DFT results

According to r2SCAN molecular dynamics, the recoil ejection of HfF5 from the surface of rearranged form of amorphous HfO2 with F, then modified (O replaced by 2 F: 3.3 per nm²) (Hf at z_top − 2.21 Å (z_top = highest atom), HfF5 kicked as one unit along the outward normal with its shared ligands, bonded to the surface via 1 Hf-O, 1 Hf-F and 4 F-Hf, A = 1.19 nm², T = 0 K, 15.99 eV recoil, single trajectory) (remark: may be off, as the trajectory didn't conserve energy well; a learned potential made the glass) has a vertical displacement of HfF5 at 15.97 fs of 0.52 Å, a vertical displacement of HfF5 at 32.35 fs of 1.01 Å, a vertical displacement of HfF5 at 53.14 fs of 1.56 Å, a vertical displacement of HfF5 at 72.81 fs of 2.04 Å, a vertical displacement of HfF5 at 93.38 fs of 2.51 Å and a vertical displacement of HfF5 at 117.95 fs of 3.04 Å.